Computed values

r²SCAN predicts that a neutral S monovacancy in monoclinic Sc6AsS5 (C2/m, #12) (4h site at (0, 0.17, 0.5), S-rich conditions) has a formation energy of 4.30 eV.

r²SCAN gives a neutral Y vacancy in B2 YCd (Pm-3m) (Y-rich) a formation energy of 2.02 eV.

r²SCAN predicts that a neutral O monovacancy in rhombohedral Si5O(PO4)6 (R-3, #148) (at (0.06, 0.21, 0.96), Wyckoff 18f, μ_O at the O-rich limit) has a formation energy of 4.89 eV.

r²SCAN gives a neutral B monovacancy in monoclinic NbCo2B (P2_1/c, #14) (B-rich conditions) a formation energy of 2.38 eV.

r²SCAN predicts that a neutral O vacancy in CuGaO2 (Pna21) (site 4a at 0.06 0.6 0.61, O-rich) has a formation energy of 2.68 eV.

r²SCAN predicts that a neutral Zr monovacancy in tetragonal Zr4NiP (P4/mcc, #124) (Zr-rich conditions) has a formation energy of 3.26 eV.

r²SCAN predicts that a neutral Ge monovacancy in CaGeO3 perovskite (Pnma, #62) (Ge-rich conditions) has a formation energy of 9.72 eV.

r²SCAN gives a neutral Ge vacancy in NaGeTaO5 (C2/c) (Ge-rich) a formation energy of 9.07 eV.